Simulation summary

formula  space group  functional  result
Na2AgF4  P21/c, No. 14  DFT-r2SCAN  distance to the next valence band of its spin 0.00 eV
Ra2YbBiO6  Fm-3m, No. 225  DFT-r2SCAN  distance to the next valence band of its spin 0.00 eV
Cs3PaU2As6  C2/m, No. 12  r2SCAN+rVV10  distance to the next valence band of its spin 0.15 eV
MnCO3  Pnma, No. 62  r2SCAN+U  distance to the next valence band of its spin 0.08 eV
RbLaCuO3  C2/m, No. 12  DFT-r2SCAN  distance to the next valence band of its spin 0.00 eV
Cs3Na2PuBr9  P-3m1, No. 164  r2SCAN+rVV10  distance to the next valence band of its spin 0.00 eV
NaGdTiO4  Pbcm, No. 57  DFT-r2SCAN  distance to the next valence band of its spin 0.00 eV
LiTlMnBr6  P312  r2SCAN+U+rVV10  distance to the next valence band of its spin 0.09 eV
C14H26MnO20S2  P-1, No. 2  r2SCAN+U+rVV10  distance to the next valence band of its spin 0.11 eV; distance to the valence top of the other spin 0.32 eV
Li3MnTi2S6  C2/m, No. 12  DFT-r2SCAN  distance to the next valence band of its spin 0.34 eV
NaCdF4  P21/c, No. 14  DFT-r2SCAN  distance to the next valence band of its spin 0.00 eV; distance to the valence top of the other spin 0.04 eV
Tl2MnBr4Cl2  I4/mmm, No. 139  r2SCAN+U+rVV10  distance to the next valence band of its spin 0.07 eV
CsRb2ZrCl8  P2/m, No. 10  r2SCAN+rVV10  distance to the next valence band of its spin 0.88 eV
C22H26CuF6N6O2Si  P-1, No. 2  r2SCAN+rVV10  distance to the next valence band of its spin 0.11 eV; distance to the valence top of the other spin 0.10 eV
TlNiSbCl6  P312, No. 149  r2SCAN+U+rVV10  distance to the next valence band of its spin 0.10 eV
Li2FeI4  P-42m, No. 111  r2SCAN+U+rVV10  distance to the next valence band of its spin 0.05 eV